Calculated properties

r²SCAN run on HfSiO4 [I41/amd], Al on Si's site next to Si on Hf's site, in its lowest form at each charge (remark: not checked against measurements) finished: lowest principal value of the elastic dipole (positive if it expands the crystal) (charge -1, Fermi level at the valence band top) = -13.6 eV, middle principal value of the elastic dipole (positive if it expands the crystal) (charge -1, Fermi level at the valence band top) = -7.6 eV, highest principal value of the elastic dipole (positive if it expands the crystal) (charge -1, Fermi level at the valence band top) = 15.6 eV
r²SCAN run on bixbyite In2O3 [Ia-3], Zn on In's site next to Zn on In's site, in its lowest form at each charge (remark: the pair may not be bound; not checked against measurements) finished: lowest principal value of the elastic dipole (positive if it expands the crystal) (charge -2, Fermi level at the valence band top) = -7.6 eV, middle principal value of the elastic dipole (positive if it expands the crystal) (charge -2, Fermi level at the valence band top) = -6.8 eV, highest principal value of the elastic dipole (positive if it expands the crystal) (charge -2, Fermi level at the valence band top) = -6.0 eV
r²SCAN run on α-Al2O3 [No. 167], Ga_Al-O_i, charge-state-specific ground-state geometry (remark: not checked against measurements) finished: lowest principal value of the elastic dipole (positive if it expands the crystal) (charge 0) = 13.3 eV, middle principal value of the elastic dipole (positive if it expands the crystal) (charge 0) = 15.9 eV, highest principal value of the elastic dipole (positive if it expands the crystal) (charge 0) = 22.4 eV
HSE run on cubic diamond (C), O_C-S_C, charge-state-specific ground-state geometry finished: lowest principal value of the elastic dipole (positive if it expands the crystal) (charge +1, Fermi level at the valence band top) = 18.1 eV, middle principal value of the elastic dipole (positive if it expands the crystal) (charge +1, Fermi level at the valence band top) = 31.3 eV, highest principal value of the elastic dipole (positive if it expands the crystal) (charge +1, Fermi level at the valence band top) = 49.8 eV
HSE run on rhombohedral LaAlO3 [R-3c], Ca on La's site, in its lowest form at each charge (remark: rough, as the host's stress is far from linear; not checked against measurements) finished: lowest principal value of the elastic dipole (positive if it expands the crystal) (charge -1, Fermi level at the valence band top) = -2.6 eV, middle principal value of the elastic dipole (positive if it expands the crystal) (charge -1, Fermi level at the valence band top) = -2.6 eV, highest principal value of the elastic dipole (positive if it expands the crystal) (charge -1, Fermi level at the valence band top) = -1.8 eV
r²SCAN run on wurtzite GaN, Li_Ga-Sn_Ga, charge-state-specific ground-state geometry (remark: not checked against measurements) finished: lowest principal value of the elastic dipole (positive if it expands the crystal) (charge -1, Fermi level at the valence band top) = 7.7 eV, middle principal value of the elastic dipole (positive if it expands the crystal) (charge -1, Fermi level at the valence band top) = 8.3 eV, highest principal value of the elastic dipole (positive if it expands the crystal) (charge -1, Fermi level at the valence band top) = 9.0 eV
r²SCAN run on monoclinic HfO2, Nb_Hf-O_i, charge-state-specific ground-state geometry (remark: not checked against measurements) finished: lowest principal value of the elastic dipole (positive if it expands the crystal) (charge -1, Fermi level at the valence band top) = -5.9 eV, middle principal value of the elastic dipole (positive if it expands the crystal) (charge -1, Fermi level at the valence band top) = -2.6 eV, highest principal value of the elastic dipole (positive if it expands the crystal) (charge -1, Fermi level at the valence band top) = 5.6 eV
r²SCAN run on C-type Y2O3, Al_Y-O_i, charge-state-specific ground-state geometry (remark: not checked against measurements) finished: lowest principal value of the elastic dipole (positive if it expands the crystal) (charge -2, Fermi level at the valence band top) = 0.3 eV, middle principal value of the elastic dipole (positive if it expands the crystal) (charge -2, Fermi level at the valence band top) = 2.2 eV, highest principal value of the elastic dipole (positive if it expands the crystal) (charge -2, Fermi level at the valence band top) = 15.2 eV
HSE run on wurtzite ZnO [P63mc], N on O's site next to S on O's site, in its lowest form at each charge (remark: not checked against measurements) finished: lowest principal value of the elastic dipole (positive if it expands the crystal) (charge 0) = 9.2 eV, middle principal value of the elastic dipole (positive if it expands the crystal) (charge 0) = 13.1 eV, highest principal value of the elastic dipole (positive if it expands the crystal) (charge 0) = 13.3 eV
r²SCAN run on argutite (GeO2), Tc_Ge, charge-state-specific ground-state geometry (remark: the supercell may bias an open shell's anisotropy; not checked against measurements) finished: lowest principal value of the elastic dipole (positive if it expands the crystal) (charge +1, Fermi level at the valence band top) = 5.0 eV, middle principal value of the elastic dipole (positive if it expands the crystal) (charge +1, Fermi level at the valence band top) = 7.6 eV, highest principal value of the elastic dipole (positive if it expands the crystal) (charge +1, Fermi level at the valence band top) = 11.6 eV
DD-r2SCAN run on hexagonal La2O3 [No. 164], F_O-Va_O, charge-state-specific ground-state geometry (remark: the supercell may bias an open shell's anisotropy; not checked against measurements) finished: lowest principal value of the elastic dipole (positive if it expands the crystal) (charge -1, Fermi level at the valence band top) = 2.5 eV, middle principal value of the elastic dipole (positive if it expands the crystal) (charge -1, Fermi level at the valence band top) = 6.1 eV, highest principal value of the elastic dipole (positive if it expands the crystal) (charge -1, Fermi level at the valence band top) = 8.8 eV
HSE run on zinc-blende GaP, N_P-Va_Ga, charge-state-specific ground-state geometry (remark: not checked against measurements) finished: lowest principal value of the elastic dipole (positive if it expands the crystal) (charge -2, Fermi level at the valence band top) = -18.9 eV, middle principal value of the elastic dipole (positive if it expands the crystal) (charge -2, Fermi level at the valence band top) = -13.7 eV, highest principal value of the elastic dipole (positive if it expands the crystal) (charge -2, Fermi level at the valence band top) = -5.7 eV